Calculated properties

Y₂Zr₂Ir₄AlGa (C222)
functional: MACE-MPA-0 (machine-learned potential)
remark: doubtful: the cell and its end members may not have kept one structure
energy of mixing from YZrIr2Al and YZrIr2Ga in the I-4m2 structure: -1.354 meV/atom